Calculated properties

r2SCAN+rVV10 gives wurtzite ZnS doped with 8.33% Mg on the cation sites (stress-free, Zn44Mg4S48 SQS supercell, one configuration) (remark: not checked against measurements) an electromechanical coupling kt² of 0.6 %. r2SCAN+rVV10 gives Mg/Ta co-substituted wurtzite AlN with cation-site fractions of 25% Mg and 12.5% Ta (stress-free, Al30Mg12Ta6N48 SQS supercell, one configuration) (remark: this method missed its lab check) an electromechanical coupling kt² of 15.4 %. LDA predicts that wurtzite Al0.67Sc0.33N doped with 8.33% La on the cation sites ((0001) layer biaxially strained by -1%, one Al28Sc16La4N48 quasirandom cell, no configurational averaging) (remark: the same calculation in r2SCAN+rVV10 missed its lab check) has an electromechanical coupling kt² of 16.5 %. r2SCAN+rVV10 predicts that wurtzite AlN doped with 16.7% Y on the cation sites (stress-free, Al40Y8N48 SQS supercell, one configuration) (remark: this method missed its lab check) has an electromechanical coupling kt² of 9.9 %. r2SCAN+rVV10 gives wurtzite Al0.67Sc0.33N doped with 16.7% B on the cation sites ((0001) layer biaxially strained by -3%, one Al24Sc16B8N48 quasirandom cell, no configurational averaging) (remark: this method missed its lab check) an electromechanical coupling kt² of 4.9 %. LDA gives Sc-substituted wurtzite AlN (50% of all cation sites) with substitution limited to every second c-plane cation layer (Al24Sc24N48 supercell, zero stress) (remark: the same calculation in r2SCAN+rVV10 missed its lab check; functionals disagree widely) an electromechanical coupling kt² of 22.6 %. LDA gives wurtzite AlN with Be on 25% of the cation sites and Sn on 25% of the cation sites (stress-free, one quasi-random Al24Be12Sn12N48 cell) (remark: the same calculation in r2SCAN+rVV10 missed its lab check) an electromechanical coupling kt² of 7.7 %. r2SCAN predicts that Zn/Zr co-substituted wurtzite AlN with cation-site fractions of 16.7% Zn and 16.7% Zr ((0001) layer biaxially strained by 0%, one Al32Zn8Zr8N48 quasirandom cell, no configurational averaging) (remark: the same calculation in r2SCAN+rVV10 missed its lab check) has an electromechanical coupling kt² of 11.0 %. r2SCAN gives wurtzite ZnO doped with 33.3% Cd on the cation sites (stress-free, Zn32Cd16O48 SQS supercell, one configuration) (remark: not checked against measurements) an electromechanical coupling kt² of 10.5 %. r2SCAN+rVV10 predicts that wurtzite-type Al0.67Sc0.33N containing Ti at 6.25% of cation sites and charge-balancing cation vacancies at 2.08% of cation sites (stress-free, Al28Sc16Ti3N48 SQS supercell, one configuration) (remark: this method missed its lab check) has an electromechanical coupling kt² of 26.1 %. PBEsol predicts that Zn/Sn co-substituted wurtzite AlN with cation-site fractions of 8.33% Zn and 8.33% Sn (stress-free, Al40Zn4Sn4N48 SQS supercell, one configuration) (remark: the same calculation in r2SCAN+rVV10 missed its lab check) has an electromechanical coupling kt² of 7.6 %. LDA gives wurtzite Al0.75Sc0.25N doped with 8.33% La on the cation sites ((0001) layer biaxially strained by -2%, one Al32Sc12La4N48 quasirandom cell, no configurational averaging) (remark: the same calculation in r2SCAN+rVV10 missed its lab check) an electromechanical coupling kt² of 12.5 %. r2SCAN predicts that Mg/Ta co-substituted wurtzite AlN with cation-site fractions of 16.7% Mg and 8.33% Ta (stress-free, Al36Mg8Ta4N48 SQS supercell, one configuration) (remark: the same calculation in r2SCAN+rVV10 missed its lab check) has an electromechanical coupling kt² of 10.4 %. r2SCAN gives wurtzite AlN doped with 4.17% B on the cation sites ((0001) layer biaxially strained by +2%, one Al46B2N48 quasirandom cell, no configurational averaging) (remark: the same calculation in r2SCAN+rVV10 missed its lab check) an electromechanical coupling kt² of 10.6 %. PBEsol predicts that wurtzite GaN doped with 16.7% Gd on the cation sites ((0001) layer biaxially strained by -1%, one Ga40Gd8N48 quasirandom cell, no configurational averaging) (remark: not checked against measurements) has an electromechanical coupling kt² of 2.8 %. r2SCAN gives wurtzite GaN doped with 8.33% Y on the cation sites ((0001) layer biaxially strained by -1%, one Ga44Y4N48 quasirandom cell, no configurational averaging) (remark: not checked against measurements) an electromechanical coupling kt² of 2.2 %. PBEsol predicts that wurtzite ZnO doped with 8.33% Mg on the cation sites (stress-free, Zn44Mg4O48 SQS supercell, one configuration) (remark: not checked against measurements) has an electromechanical coupling kt² of 7.8 %. LDA gives wurtzite Al0.67Sc0.33N carrying Be on the cation sublattice at 8.33% site occupancy and O on the anion sublattice at 8.33% site occupancy (stress-free, Al28Sc16Be4N44O4 SQS supercell, one configuration) (remark: the same calculation in r2SCAN+rVV10 missed its lab check; functionals disagree widely) an electromechanical coupling kt² of 43.4 %. r2SCAN gives Ca/Si co-substituted wurtzite AlN with cation-site fractions of 16.7% Ca and 16.7% Si ((0001) layer biaxially strained by +1%, one Al32Ca8Si8N48 quasirandom cell, no configurational averaging) (remark: the same calculation in r2SCAN+rVV10 missed its lab check) an electromechanical coupling kt² of 4.5 %. r2SCAN predicts that Ca/Zr co-substituted wurtzite AlN with cation-site fractions of 8.33% Ca and 8.33% Zr ((0001) layer biaxially strained by +2%, one Al40Ca4Zr4N48 quasirandom cell, no configurational averaging) (remark: the same calculation in r2SCAN+rVV10 missed its lab check) has an electromechanical coupling kt² of 15.3 %. r2SCAN predicts that B/Lu co-substituted wurtzite AlN with cation-site fractions of 16.7% B and 16.7% Lu (stress-free, Al32B8Lu8N48 SQS supercell, one configuration) (remark: the same calculation in r2SCAN+rVV10 missed its lab check) has an electromechanical coupling kt² of 7.7 %. r2SCAN+rVV10 gives wurtzite AlN with Ca on 8.33% of the cation sites and Ti on 8.33% of the cation sites ((0001) film at +2% biaxial strain, one quasi-random Al40Ca4Ti4N48 cell) (remark: this method missed its lab check) an electromechanical coupling kt² of 15.4 %. r2SCAN predicts that wurtzite Al0.75Sc0.25N with Hf on 6.25% of the cation sites and compensating vacancies on 2.08% of the cation sites ((0001) film at -1% biaxial strain, one quasi-random Al32Sc12Hf3N48 cell) (remark: the same calculation in r2SCAN+rVV10 missed its lab check) has an electromechanical coupling kt² of 17.0 %. r2SCAN+rVV10 predicts that wurtzite AlN with O on 6.25% of the anion sites and compensating vacancies on 2.08% of the cation sites ((0001) film at +1% biaxial strain, Al47N45O3 cell) (remark: this method missed its lab check) has an electromechanical coupling kt² of 9.0 %.